Experiment gives SiC (4H, P63mc) a hole mass of 1 m_e (300 K). Within G0W0@r2SCAN, with spin-orbit coupling where it matters, averaged at 300 K, over all directions, SiC in Pnnm (start: r²SCAN, carriers: holes) is found to have an average hole effective mass (G0W0) of 1.16 m_e.

Within G0W0@r2SCAN, with spin-orbit coupling where it matters, averaged at 300 K, over all directions, Sc2SnS4 in Fd-3m (start: r²SCAN, carriers: holes) is found to have an average hole effective mass (G0W0) of 0.79 m_e.

ScSbSe₃ in R3m was studied in G0W0@r2SCAN, with spin-orbit coupling where it matters, averaged at 300 K, over all directions, where its average hole effective mass (G0W0) equals 0.50 m_e.

alpha-PbO2-type GeO₂ (start: r²SCAN, carriers: holes) was studied in G0W0@r2SCAN, with spin-orbit coupling where it matters, averaged at 300 K, over all directions, where its average hole effective mass (G0W0) equals 1.90 m_e.

Within G0W0@r2SCAN, with spin-orbit coupling where it matters, averaged at 300 K, over all directions, ZnSiAs₂ in Pna2₁ (start: r²SCAN, carriers: holes) is found to have an average hole effective mass (G0W0) of 0.41 m_e.

Within G0W0@r2SCAN, with spin-orbit coupling where it matters, averaged at 300 K, over all directions, barium indium phosphide (BaIn₂P₂) in P6₃/mmc (start: r²SCAN, carriers: holes) is found to have an average hole effective mass (G0W0) of 0.17 m_e.

Ca₂GeTeO₇ in Imma (start: r²SCAN, carriers: holes) was studied in G0W0@r2SCAN, with spin-orbit coupling where it matters, averaged at 300 K, over all directions, where its average hole effective mass (G0W0) equals 1.74 m_e.

spinel CdAl₂S₄ was studied in G0W0@r2SCAN, with spin-orbit coupling where it matters, averaged at 300 K, over all directions, where its average hole effective mass (G0W0) equals 0.92 m_e.

rhombohedral BaTiO₃ was studied in G0W0@r2SCAN, with spin-orbit coupling where it matters, averaged at 300 K, over all directions, where its average hole effective mass (G0W0) equals 2.05 m_e.

When CdGeAs2 (chalcopyrite, I-42d) is measured, the hole mass is 0.3 m_e (300 K). Within G0W0@r2SCAN, with spin-orbit coupling where it matters, averaged at 300 K, over all directions, CdGeAs2 in Pna21 (start: r²SCAN, carriers: holes) is found to have an average hole effective mass (G0W0) of 0.27 m_e.

ZrSnSi2Se6 in R3 (start: r²SCAN, carriers: holes) was studied in G0W0@r2SCAN, with spin-orbit coupling where it matters, averaged at 300 K, over all directions, where its average hole effective mass (G0W0) equals 1.09 m_e.

In₈As₇P in F-43m was studied in G0W0@r2SCAN, with spin-orbit coupling where it matters, averaged at 300 K, over all directions, where its average hole effective mass (G0W0) equals 0.44 m_e.

Within G0W0@r2SCAN, with spin-orbit coupling where it matters, averaged at 300 K, over all directions, Ga₂GeTe in Pmc2₁ (start: r²SCAN, carriers: holes) is found to have an average hole effective mass (G0W0) of 0.31 m_e.

Ca2SnGeTe4 in Cm (start: r²SCAN, carriers: holes) was studied in G0W0@r2SCAN, with spin-orbit coupling where it matters, averaged at 300 K, over all directions, where its average hole effective mass (G0W0) equals 0.15 m_e.

Ca₃YAlGeTe₂O₁₄ in C2/m (start: r²SCAN, carriers: holes) was studied in G0W0@r2SCAN, with spin-orbit coupling where it matters, averaged at 300 K, over all directions, where its average hole effective mass (G0W0) equals 1.88 m_e.

Ca₂In₄As₃P in P3m1 (start: r²SCAN, carriers: holes) was studied in G0W0@r2SCAN, with spin-orbit coupling where it matters, averaged at 300 K, over all directions, where its average hole effective mass (G0W0) equals 0.19 m_e.

Within G0W0@r2SCAN, with spin-orbit coupling where it matters, averaged at 300 K, over all directions, pyrochlore Y₂Zr₂O₇ (start: r²SCAN, carriers: holes) is found to have an average hole effective mass (G0W0) of 1.77 m_e.

Within G0W0@r2SCAN, with spin-orbit coupling where it matters, averaged at 300 K, over all directions, GeSi₃C₄ in Pmn2₁ is found to have an average hole effective mass (G0W0) of 1.03 m_e.

Ca₂SiTeO₇ in Imma (start: r²SCAN, carriers: holes) was studied in G0W0@r2SCAN, with spin-orbit coupling where it matters, averaged at 300 K, over all directions, where its average hole effective mass (G0W0) equals 1.89 m_e.

Ga₃AlSb₂As₂ in P-4m2 (start: r²SCAN, carriers: holes) was studied in G0W0@r2SCAN, with spin-orbit coupling where it matters, averaged at 300 K, over all directions, where its average hole effective mass (G0W0) equals 0.24 m_e.

Within G0W0@r2SCAN, with spin-orbit coupling where it matters, averaged at 300 K, over all directions, chalcopyrite CdSiSb₂ (start: r²SCAN, carriers: holes) is found to have an average hole effective mass (G0W0) of 0.23 m_e.

Within G0W0@r2SCAN, with spin-orbit coupling where it matters, averaged at 300 K, over all directions, Sr₃PbSe₂S₂ in P4/mmm (start: r²SCAN, carriers: holes) is found to have an average hole effective mass (G0W0) of 0.17 m_e.

MgZnSc₃SbS₈ in P2₁/m was studied in G0W0@r2SCAN, with spin-orbit coupling where it matters, averaged at 300 K, over all directions, where its average hole effective mass (G0W0) equals 1.76 m_e.

rubidium niobium sulfide (RbNbS₂) in P-6m2 (start: r²SCAN, carriers: holes) was studied in G0W0@r2SCAN, with spin-orbit coupling where it matters, averaged at 300 K, over all directions, where its average hole effective mass (G0W0) equals 0.64 m_e.